formula	symmetry	system	method	remark	result	lab value
Ca2Cu3Zn	P63/mmc	(10-10) surface, 4.6 Å film	HSE06	doubtful: it includes the strain energy of another functional's geometry	γ_surf 0.61 J/m^2	-
(11-20)-oriented Pd3Au2In2Sn surface	R3m	6.6 Å film	PBEsol	-	γ_surf 1.02 J/m^2	-
ZrNi2Sn	P63/mmc	(10-10) surface, 11.0 Å film	HISS	-	computed E_gap 0.00 eV	bulk ZrNi2Sn (Heusler, Fm-3m): band gap 0 eV (a metal, no gap)
PtTa2Se6	-	Mo_Ta in a sheet, 1 in 6	PBEsol	doubtful	WF 4.84 eV	-
(010)-oriented In3Se2S2 surface	C2/m	3.9 Å film	HSE06	-	DOS near E_F (about ±0.2 eV) 0.611 states/eV per atom	-
SrNbNO2	P4mm	Si_N, 1 in 8	SCAN+rVV10	doubtful	total spin magnetic moment of the cell 0.334 μB; highest spin moment of any atom 0.075 μB	-
Ta2NbRu	Fm-3m	neutral V_Nb, 32-atom cell, from the pure elements	LDA	doubtful: it includes the strain energy of another functional's geometry	formation energy E_f 2.40 eV	-
In4SbTe3	I4/mmm	Br_Te (site 2 of 2), 1 in 12	PBEsol	-	DOS near E_F (about ±0.4 eV) 0.358 states/eV per atom	-